{"compound": "bare Mo(110) versus amorphous Si3N4 with 4.3 NH2 and 4.3 NH per nm²", "system": "initial uptake of MoCl5 after the inhibitor trichloro(propyl)silane (100 Pa; a layer with a one-molecule gap in each cell wherever it stays), precursor at 10 Pa", "method": "transition-state theory on optB88-vdW//r2SCAN+rVV10 (no better than guessing on published processes)", "remark": "r2SCAN+rVV10 missed its lab check on sticking probabilities; first steps on ideal surfaces, not a film's selectivity; one patch of a glass that a learned potential made; the slab has a lower form; this approach missed its lab check on selectivity; uptake on Mo(110) may be too high; uptake on Si3N4 is rough", "log10 of the uptake rate ratio of Mo(110) to Si₃N₄ at 250 °C": 10.2, "log10 of the uptake rate ratio of Mo(110) to Si₃N₄ at 400 °C": 9.2}